PET-OMat-S (machine-learned potential) run on AgBiPI [#6], at 1.5 GPa finished: average volume per atom = 27.1 A^3/atom
MACE-MPA-0 (machine-learned potential) run on TaNbS5 [I4mm] finished: average volume per atom = 35.1 A^3/atom